## Fe2La2Si2N (C2/m)
r²SCAN results
net magnetic moment: 0.0 μB/atom